Within PBEsol, beta-Cu2HgI4 in I-42m is found to have a formation energy per atom of -0.38 eV/atom.
A Mn_W center in δ-WN (1 of 18 replaced) was studied in r2SCAN, where its mean density of states in a window of roughly ±0.4 eV centred on E_F equals 0.451 states/eV per atom, its spin polarization around the Fermi energy equals -4.49 %, its total magnetic moment per cell equals 3.799 Bohr magnetons and its max. atomic spin moment m_s equals 3.646 Bohr magnetons.
Within PBEsol, an In_Ge center in Ni2Ge in No. 194 (1 of 12 replaced) is found to have an a-axis length of 4.000 Å, a c-axis length of 5.025 Å, an average distance from the impurity site to the 11 nearest atoms of 2.593 Å and a change in cell volume per atom of 1.499 %.
ZnHgBeTe3 in No. 8 was studied in HSE06@PBE, where its calculated band gap equals 1.69 eV.